Simulation summary

According to vdW-DF2, Ni5AuSn2 (space group Ama2) has a density of states within about 0.4 eV of the Fermi level of 0.653 states/eV per atom.

At the r2SCAN+SOC level, tungsten incorporated on the niobium sublattice (WNb) (site 2 of 2) in niobium carbide (Nb2C) (space group #62) (site fraction 1/16) shows a density of states within about 0.4 eV of the Fermi level of 0.331 states/eV per atom.

At the DFT-HSE06 level, a neutral missing phosphorus atom (VP) in Nb4GaC2P (space group #187) (32-atom supercell) shows a density of states within about 0.4 eV of the Fermi level of 0.332 states/eV per atom.

At the DFT-r2SCAN level, inverse Heusler Fe2CoGe shows a density of states within about 0.4 eV of the Fermi level of 0.583 states/eV per atom, a spin polarisation near the Fermi level of -26.03 % and a largest spin moment on one atom of 2.784 μB.

At the HSE06+D3(BJ) level, a neutral tellurium antisite on the selenium site (TeSe) (site 4 of 6) in ZrTiSe3Te (space group #6) (24-atom supercell) shows a density of states within about 0.4 eV of the Fermi level of 0.178 states/eV per atom.

At the DFT-PBEsol level, a neutral Zn vacancy in Pt9Pd2Zn (space group P4/mmm) (48-atom cell) shows a density of states within about 0.4 eV of the Fermi level of 1.234 states/eV per atom.

At the mBEEF level, germanium incorporated on the carbon sublattice (GeC) (next to 4 Ta and 2 W) in tantalum tungsten carbide (Ta5WC6) (space group #12) (site fraction 1/18) shows a density of states within about 0.4 eV of the Fermi level of 0.345 states/eV per atom.

At the rVV10 level, NbMo4SSe9 (space group #8) shows a density of states within about 0.4 eV of the Fermi level of 0.398 states/eV per atom.